| Formula | System | Method | Remark | Result |
|---|---|---|---|---|
| adsorbate-free β-phase Ga2O3(010) | ordered monolayer of the amine C18H39N (R-NH2 → RNH2*, R = octadecyl), coverage 2.91 molecules nm⁻², 2 per surface cell | r2SCAN+rVV10 on rev-vdW-DF2 geometries | not checked against measurements; the uncoated surface has a lower, rebuilt form; includes a rearrangement of the surface | energy of reaction per attached molecule starting from the unfunctionalised substrate and the gas (negative if downhill) -3.19 eV |
| clean Rh(111) single-crystal surface | ordered monolayer of the carboxylic acid C12H25NO2 (R-COOH → RCOO* + ½ H2, R = 11-aminoundecyl), coverage 4.02 molecules nm⁻², 1 per surface cell | r2SCAN+rVV10 on rev-vdW-DF2 geometries | not checked against measurements | energy of reaction per attached molecule starting from the unfunctionalised substrate and the gas (negative if downhill) -2.04 eV; bare-substrate work function 5.24 eV |
| clean Pd(111) single-crystal surface | ordered monolayer of the carboxylic acid C5H10O2 (R-COOH → RCOO* + ½ H2, R = butyl), coverage 4.36 molecules nm⁻², 2 per surface cell | r2SCAN+rVV10 on rev-vdW-DF2 geometries | not checked against measurements; r2SCAN+rVV10's magnetism here may be an artefact | energy of reaction per attached molecule starting from the unfunctionalised substrate and the gas (negative if downhill) -0.80 eV; bare-substrate work function 5.34 eV |
| H–Ge(100)-2×1 (two H per dimer, one on each Ge) | ordered monolayer of the alkene C14H12 (Ge-H* + R-CH=CH2 → Ge-CH2CH2R*, R = biphenyl-4-yl), coverage 3.13 molecules nm⁻², 2 per surface cell | rev-vdW-DF2 | not checked against measurements | energy of reaction per attached molecule starting from the unfunctionalised substrate and the gas (negative if downhill) -1.79 eV; SAM formation energy per area vs the unfunctionalized surface and gas-phase precursor (favorable when negative) -5.6 eV/nm² |
| bare Au(111) | ordered monolayer of the thiol C11H22S (R-SH → RS* + ½ H2, R = undec-10-enyl), 3.92 molecules per nm², 2 per cell | r2SCAN+rVV10 on rev-vdW-DF2 geometries | not checked against measurements; without the metal adatoms that real thiolates bind; without the herringbone reconstruction | energy of reaction per attached molecule starting from the unfunctionalised substrate and the gas (negative if downhill) -1.48 eV |
| clean Al(111) single-crystal surface | ordered monolayer of the thiol C12H26S (R-SH → RS* + ½ H2, R = dodecyl), coverage 3.63 molecules nm⁻², 1 per surface cell | BEEF-vdW on rev-vdW-DF2 geometries | not checked against measurements; a thicker slab binds a little more weakly | energy of reaction per attached molecule starting from the unfunctionalised substrate and the gas (negative if downhill) -1.88 eV |
| clean Ru(0001) single-crystal surface | ordered monolayer of the phosphonic acid C10H6F17O3P (R-PO(OH)2 → RPO3H* + ½ H2, R = 1H,1H,2H,2H-perfluorodecyl), coverage 2.65 molecules nm⁻², 1 per surface cell | rev-vdW-DF2 | not checked against measurements | energy of reaction per attached molecule starting from the unfunctionalised substrate and the gas (negative if downhill) -2.45 eV; SAM formation energy per area vs the unfunctionalized surface and gas-phase precursor (favorable when negative) -6.5 eV/nm²; bare-substrate work function 5.35 eV |
| bare Nb(110) | ordered monolayer of the carboxylic acid C7H6O2 (R-COOH → RCOO* + ½ H2, R = phenyl), 3.72 molecules per nm², 2 per cell | optB88-vdW on rev-vdW-DF2 geometries | not checked against measurements; a carboxylate has bent over, and binds through its carbon too | energy of reaction per attached molecule starting from the unfunctionalised substrate and the gas (negative if downhill) -3.57 eV |
| bare GeO2(110) in the rutile structure | ordered monolayer of C6H6O (R-OH → RO* + H*, R = phenyl, H* on a surface anion), coverage 3.74 molecules nm⁻², 2 per surface cell | optB88-vdW on rev-vdW-DF2 geometries | not checked against measurements; sensitive to the slab's thickness | energy of reaction per attached molecule starting from the unfunctionalised substrate and the gas (negative if downhill) -1.68 eV |
| m-HfO2(-111) (hydroxylated, terminal OH 2.3/nm², bridging OH 2.3/nm²) | ordered monolayer of the aminosilane C10H17NSi (O-H* + R-SiMe2(NMe2) → O-SiMe2R* + HNMe2, R = phenyl), coverage 2.29 molecules nm⁻², 1 per surface cell | optB88-vdW on rev-vdW-DF2 geometries | not checked against measurements | energy of reaction per attached molecule starting from the unfunctionalised substrate and the gas (negative if downhill) -1.42 eV |
| bare tetragonal SrTiO3(001), SrO-ended | ordered monolayer of the alcohol C12H26O (R-OH → RO* + H*, R = dodecyl, H* on a surface anion), coverage 4.95 molecules nm⁻², 3 per surface cell | BEEF-vdW on rev-vdW-DF2 geometries | not checked against measurements | energy of reaction per attached molecule starting from the unfunctionalised substrate and the gas (negative if downhill) -1.76 eV |
| bare anatase TiO2(101) | ordered monolayer of the carboxylic acid C12H24O3 (R-COOH → RCOO* + H*, R = 11-hydroxyundecyl, H* on a surface anion), 2.58 molecules per nm², 1 per cell | r2SCAN+rVV10 on rev-vdW-DF2 geometries | not checked against measurements | energy of reaction per attached molecule starting from the unfunctionalised substrate and the gas (negative if downhill) -2.41 eV |
| bare ZrN(100) surface | ordered monolayer of the carboxylic acid C13H26O2 (R-COOH → RCOO* + ½ H2, R = dodecyl), coverage 3.82 molecules nm⁻², 2 per surface cell | BEEF-vdW on rev-vdW-DF2 geometries | not checked against measurements | energy of reaction per attached molecule starting from the unfunctionalised substrate and the gas (negative if downhill) -3.62 eV; bare-substrate work function 2.70 eV |
| uncoated hexagonal La2O3 (0001) | ordered monolayer of the thiol C12H26S (R-SH → RS* + H*, R = dodecyl, H* on a surface anion), coverage 2.99 molecules nm⁻², 2 per surface cell | BEEF-vdW on rev-vdW-DF2 geometries | not checked against measurements; includes a rearrangement of the surface | energy of reaction per attached molecule starting from the unfunctionalised substrate and the gas (negative if downhill) -1.52 eV |
| bare AlN(10-10) surface | ordered monolayer of the carboxylic acid C13H10O2 (R-COOH → RCOO* + H*, R = biphenyl-4-yl, H* on a surface anion), coverage 3.24 molecules nm⁻², 1 per surface cell | optB88-vdW on rev-vdW-DF2 geometries | not checked against measurements | energy of reaction per attached molecule starting from the unfunctionalised substrate and the gas (negative if downhill) -5.63 eV |
| bare NiAl(110) surface | ordered monolayer of the sulfonic acid C6H6O3S (R-SO3H → RSO3* + ½ H2, R = phenyl), coverage 4.33 molecules nm⁻², 2 per surface cell | rev-vdW-DF2 | not checked against measurements | energy of reaction per attached molecule starting from the unfunctionalised substrate and the gas (negative if downhill) -1.79 eV; SAM formation energy per area vs the unfunctionalized surface and gas-phase precursor (favorable when negative) -7.8 eV/nm²; bare-substrate work function 4.92 eV |
| clean Cu(100) single-crystal surface | ordered monolayer of the alcohol C18H38O (R-OH → RO* + ½ H2, R = octadecyl), coverage 3.94 molecules nm⁻², 1 per surface cell | BEEF-vdW on rev-vdW-DF2 geometries | not checked against measurements | energy of reaction per attached molecule starting from the unfunctionalised substrate and the gas (negative if downhill) -1.25 eV; bare-substrate work function 4.73 eV |
| bare TiN(100) surface | ordered monolayer of the sulfonic acid C6H6O3S (R-SO3H → RSO3* + ½ H2, R = phenyl), coverage 4.48 molecules nm⁻², 2 per surface cell | r2SCAN+rVV10 on rev-vdW-DF2 geometries | not checked against measurements | energy of reaction per attached molecule starting from the unfunctionalised substrate and the gas (negative if downhill) -3.05 eV; bare-substrate work function 2.79 eV |
| bare MgO(100) surface | ordered monolayer of the thiol C12H26S (R-SH → RS* + H*, R = dodecyl, H* on a surface anion), coverage 3.25 molecules nm⁻², 2 per surface cell | BEEF-vdW on rev-vdW-DF2 geometries | not checked against measurements; protons moved, so the layer isn't quite the equation's product | energy of reaction per attached molecule starting from the unfunctionalised substrate and the gas (negative if downhill) -1.05 eV |
| Si(111), with one OH on each top Si atom | ordered monolayer of the aminosilane C8H21NSi (O-H* + R-SiMe2(NMe2) → O-SiMe2R* + HNMe2, R = butyl), coverage 2.23 molecules nm⁻², 2 per surface cell | BEEF-vdW on rev-vdW-DF2 geometries | not checked against measurements | energy of reaction per attached molecule starting from the unfunctionalised substrate and the gas (negative if downhill) -0.95 eV |
| bare wurtzite ZnO(10-10) | ordered monolayer of the thiol C6HF5S (R-SH → RS* + H*, R = pentafluorophenyl, H* on a surface anion), 2.39 molecules per nm², 2 per cell | BEEF-vdW on rev-vdW-DF2 geometries | not checked against measurements | energy of reaction per attached molecule starting from the unfunctionalised substrate and the gas (negative if downhill) -2.09 eV |
| bare W2N(001) crystallizing in the tetragonal β-Mo2N type | ordered monolayer of the amine C4H11N (R-NH2 → RNH2*, R = butyl), coverage 3.64 molecules nm⁻², 2 per surface cell | rev-vdW-DF2 | not checked against measurements; the uncoated surface has a lower, rebuilt form | energy of reaction per attached molecule starting from the unfunctionalised substrate and the gas (negative if downhill) -1.61 eV; SAM formation energy per area vs the unfunctionalized surface and gas-phase precursor (favorable when negative) -5.9 eV/nm² |
| clean Ti(0001) single-crystal surface | ordered monolayer of the thiol C12H26S (R-SH → RS* + ½ H2, R = dodecyl), coverage 3.85 molecules nm⁻², 2 per surface cell | r2SCAN+rVV10 on rev-vdW-DF2 geometries | not checked against measurements; r2SCAN+rVV10's magnetism here may be an artefact; without spin, though the layer may be magnetic | energy of reaction per attached molecule starting from the unfunctionalised substrate and the gas (negative if downhill) -4.06 eV |
| bare CoSi2(111), ending in a Si-Co-Si trilayer | ordered monolayer of the thiol C18H38S (R-SH → RS* + ½ H2, R = octadecyl), coverage 5.47 molecules nm⁻², 2 per surface cell | optB88-vdW on rev-vdW-DF2 geometries | not checked against measurements | energy of reaction per attached molecule starting from the unfunctionalised substrate and the gas (negative if downhill) -1.92 eV |
| bare RuAl(110) | ordered monolayer of the thiol C11H24S (R-SH → RS* + ½ H2, R = undecyl), 3.99 molecules per nm², 1 per cell | rev-vdW-DF2 | not checked against measurements; r2SCAN+rVV10's magnetism here may be an artefact | energy of reaction per attached molecule starting from the unfunctionalised substrate and the gas (negative if downhill) -3.03 eV; SAM formation energy per area vs the unfunctionalized surface and gas-phase precursor (favorable when negative) -12.1 eV/nm²; bare-substrate work function 4.97 eV |
| clean Ag(111) single-crystal surface | ordered monolayer of the alkyne C6H10 (R-C≡CH → RCC* + ½ H2, R = butyl), coverage 3.97 molecules nm⁻², 2 per surface cell | optB88-vdW on rev-vdW-DF2 geometries | not checked against measurements | energy of reaction per attached molecule starting from the unfunctionalised substrate and the gas (negative if downhill) -0.48 eV |
| clean Re(0001) single-crystal surface | ordered monolayer of the phosphonic acid C6H7O3P (R-PO(OH)2 → RPO3H* + ½ H2, R = phenyl), coverage 5.08 molecules nm⁻², 2 per surface cell | BEEF-vdW on rev-vdW-DF2 geometries | not checked against measurements | energy of reaction per attached molecule starting from the unfunctionalised substrate and the gas (negative if downhill) -1.90 eV; bare-substrate work function 5.24 eV |
| bare TiC(100) surface | ordered monolayer of the thiol C8H18S (R-SH → RS* + ½ H2, R = octyl), coverage 5.36 molecules nm⁻², 1 per surface cell | optB88-vdW on rev-vdW-DF2 geometries | not checked against measurements | energy of reaction per attached molecule starting from the unfunctionalised substrate and the gas (negative if downhill) -1.50 eV |
| bare SnO2(110) in the rutile structure | ordered monolayer of the carboxylic acid C12H24O2 (R-COOH → RCOO* + H*, R = undecyl, H* on a surface anion), coverage 2.33 molecules nm⁻², 1 per surface cell | BEEF-vdW on rev-vdW-DF2 geometries | not checked against measurements; sensitive to the slab's thickness | energy of reaction per attached molecule starting from the unfunctionalised substrate and the gas (negative if downhill) -2.91 eV |
| bare θ-TaN(0001), Ta termination | ordered monolayer of the carboxylic acid C5H10O2 (R-COOH → RCOO* + ½ H2, R = butyl), coverage 4.48 molecules nm⁻², 1 per surface cell | r2SCAN+rVV10 on rev-vdW-DF2 geometries | not checked against measurements; the uncoated surface has a lower, rebuilt form; a carboxylate has bent over, and binds through its carbon too | energy of reaction per attached molecule starting from the unfunctionalised substrate and the gas (negative if downhill) -3.60 eV |
| bare WC(0001), ending in W | ordered monolayer of the phosphonic acid C8H19O3P (R-PO(OH)2 → RPO3H* + ½ H2, R = octyl), coverage 3.42 molecules nm⁻², 1 per surface cell | rev-vdW-DF2 | not checked against measurements | energy of reaction per attached molecule starting from the unfunctionalised substrate and the gas (negative if downhill) -3.18 eV; SAM formation energy per area vs the unfunctionalized surface and gas-phase precursor (favorable when negative) -10.9 eV/nm²; bare-substrate work function 5.12 eV |
| bare Ir(111) | ordered monolayer of the alkyne C6H10 (R-C≡CH → RCC* + ½ H2, R = butyl), 5.24 molecules per nm², 1 per cell | optB88-vdW on rev-vdW-DF2 geometries | not checked against measurements; a thicker slab probably binds a little more strongly | energy of reaction per attached molecule starting from the unfunctionalised substrate and the gas (negative if downhill) -1.66 eV |